First-principles data

Hf8Zr2C7N (P1, triclinic), dopants close together by r²SCAN (remark: doubtful) -> binding energy Eb of the defect pair (negative for attraction) 0.054 eV
BeCdGe2P4 (I-4, tetragonal), Hg_Cd, site fraction 1/5 by HISS+SOC -> calculated max. energy gap near EF 2.024 eV, calculated occupied-unoccupied gap 2.024 eV